First-principles data

* reaction Cu(acac)2* → Cu(acac)* + acac* on Al/Cu-terminated θ-CuAl2(101), acac: acetylacetonate: r2SCAN+rVV10//rev-vdW-DF2 (remark: the same calculation in rev-vdW-DF2 missed its lab check; it probably has a faster way to split; no saddle was found on the path; further bonds break past the saddle) energy barrier of the proposed pathway from the adsorbed reactant 0.00 eV, E_max of the proposed path vs. gas-phase reactant -4.61 eV
* AlSb [F-43m], Na on Al's site, charge -2, no free-carrier scattering, 1e20 defects/cm³: r2SCAN + T-matrix and Boltzmann transport (remark: this method missed its lab check on dopants that give free carriers; the defect's scattering is probably a little low) κL at 200 K 21.9 W/m·K, κL at 400 K 14.2 W/m·K, κL at 600 K 10.8 W/m·K
* AlN:Zn,Ti (16.7 and 16.7 cat%, respectively), layered hexagonal structure with the layers fixed flat, Al32Zn8Ti8N48 SQS supercell, one configuration, coherent with wurtzite (0001) at +1% biaxial strain: HSE06 on r2SCAN+rVV10 geometries (remark: this method missed its lab check) calculated VBM–CBM gap (counting any defect levels) 1.4 eV
* monoclinic BiSbTe3 [P2/m, no. 10], Ba replacing Bi, atomically ordered alloy: r2SCAN+rVV10 barium Bader net charge at a total defect charge of -1 1.34 e
* HZO [Pc, no. 7], C replacing O paired with W replacing Hf, polar orthorhombic phase, Hf and Zr in alternate (001) planes, charge 0, at a 3-fold site of O, C1 symmetry, atom: the defect's C, with 1 W, 1 Hf, 1 Zr and 4 O as neighbours: DFT-r2SCAN on-site force constant along the stiffest axis (all other atoms fixed) 48.0 eV/Å², middle eigenvalue of the on-site force-constant matrix with all other atoms held fixed 11.6 eV/Å², smallest eigenvalue of the on-site force-constant matrix with all other atoms held fixed 7.00 eV/Å²
* 4H-SiC [P63mc], interstitial Ta, 4H polytype, charge +3, no free-carrier scattering, averaged over directions: r2SCAN + T-matrix and Boltzmann transport (remark: this method missed its lab check on dopants that give free carriers; the defect's scattering is probably a little low; rough, as it's largely extrapolated to long waves) κ_lat(300 K) at a defect concentration of 1×10²¹ cm⁻³ 29.5 W/m·K
* surface reaction Hf(CH3)_ads → Hf(CH2)_ads + H_ads on HfN(100), Hf/N termination: harmonic transition-state theory on rev-vdW-DF2 (remark: this method missed its lab check on barriers; the barrier may be too low, as DFT didn't follow the whole path) decadic logarithm of the forward rate coefficient in s⁻¹ at 200 °C 7.8, decadic logarithm of the forward rate coefficient in s⁻¹ at 300 °C 8.6, decadic logarithm of the forward rate coefficient in s⁻¹ at 400 °C 9.2, log10 of the backward rate constant in site⁻¹ s⁻¹ at 300 °C and unit coverages 6.1
* wurtzite aluminum nitride, K replacing Al, total spin moment of 0 μB in the +2 charge state and 1 μB in the +1 charge state: DD-r2SCAN (remark: the spin is unsure; may be a broken-symmetry spin state; such values missed their lab check) photon energy of vertical emission on electron capture at charge +2, if radiative 4.61 eV, vertical electron photoionization energy of the defect in charge state +1 6.31 eV, vertical emission energy for radiative hole capture at charge state +1 0.33 eV, vertical photoionization energy for hole emission from charge state +2 2.04 eV
* polar orthorhombic (Pca21) Hf0.5Zr0.5O2 with Ge on 6.25% of the cation sites and Ti on 6.25% of the cation sites, stress-free, one quasi-random Hf14Zr14Ge2Ti2O64 cell, uniform polarization reversal with oxygen crossing the cation planes, through Pbcm: DFT-r2SCAN (remark: not checked against measurements) polarization switching barrier 161.9 meV per formula unit, E_reversed − E_initial (dopants fixed in place) 0.0 meV per formula unit, switched charge density along c divided by two (Ps) 85.9 μC/cm²
* the aqueous oxidation of the Ge-H bond of GeH2(GeH3)-H (a cluster model of germanium) by H2O2 with HF, 3 further explicit waters, etchant at 1 mol/L, its parts already together, one-step oxidation: ωB97M-V/SMD//B3LYP-D4 (remark: this method missed its lab check; the change with temperature is unreliable; B3LYP-D4 and ωB97M-V disagree, so the saddle may be misplaced; probably too high, as this functional overestimates saddles with a long O-O bond; ωB97M-V's barriers for Ge and SiGe are far above those from measured etch rates) ΔG‡(80 °C, largest rise from reactants or any earlier minimum) 161.1 kJ mol⁻¹, log10 k (Eyring, per bond, k in s⁻¹, 80 °C, 1 M preassociated etchant) -11.0
* hydroxyl-covered monoclinic HfO2(001) with 7.6 bridged OH groups per nm², band of the antisymmetric Hf-O stretch of OH bonded to two Hf (mixed with the symmetric Hf-O stretch of OH bonded to two Hf; 2 modes per cell) at the reacting site before the step O-H* + HfCl4 → O-HfCl3* + HCl, in-plane cell area of 1.1 nm²: DFT-PBEsol (remark: not checked against measurements; less sure, as it couples to atoms that were held) surface-normal component of the infrared intensity per cell 10 km/mol
* α-aluminum oxide [R-3c, no. 167], Si replacing Al paired with a native O interstitial, charge -1, C1 symmetry, atom: the defect's Si, with 6 O as neighbours: DFT-r2SCAN on-site force constant along the stiffest axis (all other atoms fixed) 45.1 eV/Å², middle eigenvalue of the on-site force-constant matrix with all other atoms held fixed 26.9 eV/Å², smallest eigenvalue of the on-site force-constant matrix with all other atoms held fixed 22.3 eV/Å²
* reaction SiH3Cl* → SiH3* + Cl* on Si-terminated NiSi2(111) precovered with 9.5 Cl per nm², in-plane cell area 1.15 nm²: harmonic transition-state theory on rev-vdW-DF2 (remark: this method missed its lab check on clean surfaces' barriers; the surface itself rearranges; the layer rearranges into a higher form than its reference, and a lower one may exist) decadic logarithm of the forward rate coefficient in s⁻¹ at 200 °C -20.8, decadic logarithm of the forward rate coefficient in s⁻¹ at 300 °C -15.3, decadic logarithm of the forward rate coefficient in s⁻¹ at 400 °C -11.5, log10 of the backward rate constant in site⁻¹ s⁻¹ at 300 °C and unit coverages -2.3, base-10 logarithm of the reaction probability per incident gas molecule at 300 °C, if not blocked by the layer -28.1
* cubic diamond (carbon), Mg at a substitutional site paired with S at a substitutional site, charge -1, spin 1/2, about Cs symmetry, nucleus: Mg with 9 C at 1.80 to 2.34 Å and 1 S at 2.12 Å, part of the defect, 2.12 Å from the atom with the most spin: PBEsol on HSE06 geometries (remark: this charge is never the stable one; probably depends on the cell's size; the isotropic part lacks core polarization) isotropic part of the ²⁵Mg hyperfine tensor 0.06 MHz, b(²⁵Mg) = (A∥ − a)/2 -0.12 MHz
* outward migration of carbon at the Al/Ru-terminated (110) surface of RuAl, 1.3 × 10¹⁴ C atoms/cm², migration from the most favorable site 2.15–4.3 Å deep to the most favorable one no deeper than 2.15 Å: r2SCAN+rVV10 on rescaled rev-vdW-DF2 geometries (remark: not checked against measurements; the slab may have a lower magnetic state) overall classical barrier height (ZPE excluded) 1.41 eV
* α-cristobalite SiO2(101) surface with 4.9 single silanol groups per nm², band of the Si-O stretch of OH bonded to Si (mixed with the motion of the slab's own bonds; 3 modes per cell) at the reacting site before the step O-HfBr3* + H2O → O-HfBr2(OH)* + HBr (earlier: HfBr4 binds at O-H and loses Br as HBr), in-plane cell area of 1.6 nm²: DFT-PBEsol mean internuclear distance r of the bonds taking part in the stretch 1.633 Å
* β-Si3N4(0001) (NH2: 6.0 nm⁻², NH: 6.0 nm⁻²), band of the bend of NH bonded to two Si (the lower in wavenumber of 2 such; 2 modes per cell) at the reacting site before the step N-H* + MoCl5 → N-MoCl4* + HCl, in-plane cell area of 1.5 nm²: rev-vdW-DF2 (remark: not checked against measurements) surface-normal component of the infrared intensity per cell 0.4 km/mol
* reaction Ru(C2H5)Cp(CO)2* → Ru(C2H5)Cp(CO)* + CO* on Ru(10-15) precovered with 8.9 NH per nm², in-plane cell area 1.69 nm²: rev-vdW-DF2 (remark: this method missed its lab check on clean surfaces' barriers; it binds differently on the clean surface) coverage-induced shift of the transition-state energy from its clean-surface value, both relative to the gas phase 2.04 eV
* (111) face of bare aluminum, ordered monolayer of the amine C12H27N (R-NH2 → RNH2*, R = dodecyl), grafting density 4.15 molecules/nm², 2 per simulation cell: BEEF-vdW on rev-vdW-DF2 geometries (remark: not checked against measurements) bare-surface work function Φ0 4.27 eV
* gaseous AsH(tBu), name: (tert-butyl)hydridoarsenic: binary-encounter-Bethe (BEB) theory on G0W0 levels//ωB97X-D3(BJ) (remark: not checked against measurements) total cross section for ionization by electron impact at 70 eV 16.5 Å², total cross section for ionization by electron impact at 100 eV 15.7 Å², total cross section for ionization by electron impact at 200 eV 12.0 Å², total cross section for ionization by electron impact at 500 eV 6.85 Å², total cross section for ionization by electron impact at 1000 eV 4.10 Å²
* initially clean cubic TaN(100) after adsorption of 10.4 H atoms per nm², surface area of 0.77 nm² per cell: r2SCAN+rVV10 (remark: a rebuilt layer, which a real surface needn't reach; the slab may be too thin; the starting surface has a lower form) average Bader atomic charge before the modification, for lifted surface N bonded to 2 of the added H -1.78 e, mean Bader charge on the modified surface, lifted N bonded to 2 added H -1.35 e, average length of the intact N–Ta back bonds before surface modification (lifted surface N bonded to 2 added H) 2.277 Å, mean bond length after surface treatment for the retained back bonds to tantalum of a lifted surface nitrogen atom binding 2 added H 2.173 Å
* the aqueous equilibrium [TeO(OH)2(H2O)] + C6H6O2 ⇌ [Te(C6H4O2)(OH)2] + 2 H2O, ligand, in any protonation state: catecholate: DLPNO-CCSD(T)/CBS//B3LYP-D4 plus ωB97M-V/SMD solvation with no outer waters (remark: not checked against measurements, and ωB97M-V/SMD's mean absolute error on binding constants is 9.3 log units) log K at 25 °C 4.4
* H-covered GaN(0001)-(2×2) surface with N adatoms, reaction SiH2Cl2(g) + H* → SiH2Cl* + HCl(g) (exchange with a surface group; the molecule's Cl atom bonds to the surface group's H atom, and the rest of the molecule stays on the surface) at a surface N adatom, A = 1.05 nm² per surface cell: r2SCAN+rVV10 ZPE correction to the adsorption energy of the unreacted adsorbed state 0.01 eV, ZPE contribution to the overall reaction energy, with reactants and products both at infinite separation -0.12 eV
* H interstitial near the HfO2–Ge(001) interface, 0.4 Å into the Ge from interface 2, the lower (001) face of Ge against HfO2, bonded to 1 O at charge +1, bonded to 1 O at charge -1: DFT-HSE06 (remark: one site in one model; the H stays a proton, with its electrons on the stack's own atoms; its depth differs with its charge) total spin magnetization in charge state -1 0.00 μ_B, closest-neighbor bond length of the H atom, to O, charge state -1 0.974 Å, IAO-based partial atomic charge on H at total charge -1 0.37 e
* clean (111) surface of rhodium, band of the antisymmetric deformation of CH3 bonded to Al (mixed with the antisymmetric deformation of CH3 bonded to Al and Rh; 3 modes per cell) at the reacting site after the step AlMe3 → AlMe2* + Me*, in-plane cell area of 1.0 nm²: DFT-PBEsol (remark: such values missed their lab check in r2SCAN+rVV10; the product may have lower forms) ω_harm (intensity-weighted mean) 1361 cm⁻¹
* Si0.5Ge0.5(100), with OH on each dimer's Si and H on its Ge, on alternate sides of the row, band of the symmetric Mo-O stretch of O bonded to Mo (one mode per cell) at the reacting site after the step O-H* + MoO2Cl2 → O-MoO2Cl* + HCl, 1.2 nm² cell: rev-vdW-DF2 (remark: one random arrangement of the alloy; the product may have lower forms) mean internuclear distance r of the bonds taking part in the stretch 1.711 Å
* non-crystalline In-Ga oxide of metal composition In:Ga = 1:1, In atom (bonded to 4 O; 3.32 Å from the defect) at an O vacancy with one H 2.1 Å away (charge -1; as H on metal; the missing O was bonded to 1 In and 2 Ga; the metals nearest to the vacant site are Ga at 1.4 Å, In at 1.7 Å, Ga at 2.5 Å, Ga at 3.4 Å and Ga at 3.4 Å): DFT-r2SCAN (remark: not checked against measurements; a learned potential made the glass; the structure isn't a minimum in HSE06; metals trap two of the electrons, and in HSE06 such forms are almost never as stable as charge +1; without the cell's charged background, about 0.2 eV higher per unit of positive charge; with the core hole its sign may differ) initial-state In 1s binding energy relative to the average for indium in the defect-free film 0.57 eV, initial-state ΔBE(In 1s) vs. the same atom without the defect -0.17 eV
* cubic ZnS (F-43m) with Br on 3.12% of the S sites (8.0×10²⁰ cm⁻³), periodic array of neutral dopants, at the undoped r2SCAN lattice, no spin-orbit coupling: LAK on r2SCAN geometries (remark: not checked against measurements; the sampled k-points may miss some valleys) Fermi level position above the CBM (pristine host, same electron density, compensating jellium) 0.922 eV
* vacant O site near the junction of Si4O5N2 with the (001) surface of Si, 1.3 Å into the Si from interface 2, total charge +1, reaction: Si-H-Si → Si-Si + H on a nearby anion: HSE06 + transition-state theory with a kT/h prefactor (remark: one path at one site in one model; the products have a lower arrangement; not checked against measurements) decadic logarithm of the ZPVE-corrected rate constant of the reverse reaction in s⁻¹ at 125 °C 4.0, decadic logarithm of the ZPVE-corrected rate constant of the reverse reaction in s⁻¹ at 400 °C 7.9
* amorphous 1:4:1 indium-gallium-zinc oxide, O atom (bonded to 3 Ga; 2.96 Å from the defect) at interstitial H (charge +1; as a hydroxyl; nearest metals Ga at 2.3 Å, In at 2.5 Å, In at 2.5 Å, Ga at 2.6 Å and Ga at 2.8 Å): HSE06 on r2SCAN geometries (remark: such values missed their lab check; a learned potential made the glass) C_Q(¹⁷O) 6.09 MHz
* non-crystalline Ga-Zn oxide of metal composition Ga:Zn = 1:1, O atom (bonded to 2 Ga and 1 Zn; 3.21 Å from the defect) at an O vacancy holding one H (charge +1; as H on metal; the missing O was bonded to 2 Ga and 1 Zn; nearest metals Zn at 1.9 Å, Ga at 2.0 Å, Ga at 3.1 Å, Zn at 3.3 Å and Zn at 3.5 Å): LAK on r2SCAN geometries (remark: such values missed their lab check; a learned potential made the glass) C_Q(¹⁷O) 5.28 MHz
* SiH3N(CH3)2* → SiH2N(CH3)2* + H* on CoSi2(111), Si-terminated, 1.8 PF3 nm⁻² precoverage, in-plane cell area 1.12 nm²: rev-vdW-DF2 (remark: this method missed its lab check on clean surfaces' barriers; the clean surface was searched harder than the layer; the clean surface's value is doubtful) coverage-induced shift of the transition-state energy from its clean-surface value, both relative to the gas phase 0.16 eV